1. Ni5Zn3Al2 [P4/mmm]: DFT-r2SCAN density 7.76 g/cm³, energy above competing phases 3 meV/atom, cohesive energy 3.91 eV/atom, states at Fermi level 0.47 per eV per atom
2. TaAuCl7 [P1]: r2SCAN+D4 volume 27.9 Å³ per atom
3. GaAuTl2Se4 [I4/mcm]: DFT-HSE06 theoretical least direct gap 0.96 eV
4. NiLi2F5 [C2/m], transition: Néel: r2SCAN+U fit to orders Curie-Weiss temperature by the fit to orders -308 K, magnon bandwidth by the fit to orders 154 meV, magnon speed by the fit to orders 92.0 km/s
5. ZrI3 [Pnnm]: r2SCAN+D4 density 5.44 g/cm³, energy above competing phases 108 meV/atom [expt.: ZrI3 (phase not stated): density = 5.18 g/cm³]
6. Al2BiI7 [P21/m]: r2SCAN+D4 volume 42.8 Å³ per atom
7. NiAs-type MnSe: r2SCANh formation energy -1.07 eV per atom [expt.: MnSe (Fm-3m): formation enthalpy = -154.81 kJ/mol]
8. Ra2MgTeO6 [R-3m]: DFT-r2SCAN formation energy -2.43 eV per atom
9. NaSrO2H [P4/nmm]: r2SCAN+rVV10 volume 13.8 Å³ per atom
10. CaGe2Cl4 [P-3m1], gap: HSE06, wavelength: 589, thickness: 500: r2SCAN+rVV10 with independent particles and HSE06's gap electronic permittivity by independent particles 5.16
11. MnCuF6 [Imma]: DFT-r2SCAN volume 16.4 Å³ per atom
12. Pa2BaO6 [P-3m1]: DFT-r2SCAN density 8.64 g/cm³, energy above competing phases -24 meV/atom, cohesive energy 7.33 eV/atom
13. AgCu3P8 [P-1]: DFT-HSE06 formation energy -0.15 eV per atom
14. N3S20AsCl4 [P1]: r2SCAN+D4 theoretical band gap 1.44 eV
15. ZnRa2Si2O7 [P-421m]: DFT-r2SCAN volume 16.0 Å³ per atom
16. NaV4O10 [P21/c]: r2SCAN+U (remark: the magnetic order is undecided) largest atomic moment 0.56 μB, magnetisation 0.00 T, lead of parallel spins over the best other order 0.0 meV per magnetic atom
17. Cu2S [P43212]: DFT-r2SCAN (remark: the crystal is unstable) energy to give off solid S 0.59 eV per S atom
18. In4Ca [I4/mmm]: DFT-r2SCAN volume 28.3 Å³ per atom
19. Zr3Hf2Mg2O12 [P1]: DFT-PBE net magnetic moment 0.00 μB per atom
20. Ca2Co2RuGe5 [Ibam]: DFT-r2SCAN formation energy -0.41 eV per atom
21. RbCoFeF7 [Pc]: r2SCAN+U largest atomic moment 4.02 μB, magnetisation 0.00 T, lead of parallel spins over the best other order -110 meV per magnetic atom
22. LuLiO2 [P21/c]: DFT-HSE06 theoretical least direct gap 6.06 eV
23. NiCoMn2Se4 [P1]: DFT-r2SCAN volume 22.6 Å³ per atom
24. Pb2Cs2O3 [I213]: DFT-HSE06 theoretical band gap 2.46 eV
25. Ga2Zn3K4Sb3 [P-6m2]: r2SCAN+rVV10 theoretical band gap 0.00 eV
26. CoTl2Br4 [P21/m]: r2SCAN+U+rVV10 density 5.88 g/cm³, energy above competing phases 6 meV/atom
27. MoVCrO6 [P42nm]: DFT-HSE06 band gap by HSE06 0.62 eV
28. scheelite-type ReAgO4: an optimally tuned hybrid (PBE-based, with a spin-orbit correction) theoretical excess of the least direct gap over the band gap, by the optimally tuned hybrid 0.13 eV
29. alpha-TiNI [Pmmn]: r2SCAN+D4 net magnetic moment 0.00 μB per atom
30. C15 Fe2Ti: DFT-r2SCAN density 6.66 g/cm³, energy above competing phases -64 meV/atom, cohesive energy 4.89 eV/atom, states at Fermi level 0.70 per eV per atom
31. CoLi2BO4 [I-4]: r2SCAN+U net magnetic moment 0.00 μB per atom
32. NiLuAs [P63/mmc]: DFT-r2SCAN formation energy -1.08 eV per atom